Formula & Space group & System & Method & Remark & Result & expt. \\
\hline
Mg$_{2}$SiO$_{4}$ (dimagnesium silicate) & No. 36 & -1.2% biaxial strain in the (001) plane & HSE12 & - & calculated smallest direct gap 7.484 eV & unstrained Mg2SiO4 (forsterite, olivine, Pnma): band gap = 8.8 eV (approximate) \\
wurtzite SiGe & P63mc & at 2 GPa & MS0 & - & calculated smallest direct gap 1.302 eV & - \\
lanthanum zirconium tantalum oxide (LaZrTaO$_{6}$) & No. 163 & - & MVS & - & mean electron mass 1.86 m_e & - \\
vanadium lead oxide (VPbO$_{2}$) & No. 166 & +1% uniaxial strain along [11-20] & LDA & - & density of states within about 0.2 eV of the Fermi level 0.949 states/eV per atom; mean Fermi velocity 2.223 10⁵ m/s; spin polarisation near the Fermi level 89.79 %; largest spin moment on one atom 1.668 μB & - \\
Ga$_{6}$InP$_{5}$As$_{2}$ & No. 160 & - & PET-OMat-S (machine-learned potential) & without LO-TO splitting & top optical phonon 362 cm-1 & - \\
lutetium aluminum niobium oxide (LuAlNb$_{2}$O$_{8}$) & No. 8 & - & TASK & - & calculated smallest direct gap 4.232 eV & - \\
CdCuAg$_{4}$ intermetallic & No. 12 & - & HSE06 & - & bulk modulus 89 GPa & - \\
copper zirconium nitride (CuZr$_{2}$N) & No. 160 & - & PET-OMat-S (machine-learned potential) & - & energy of formation -0.87 eV/atom & - \\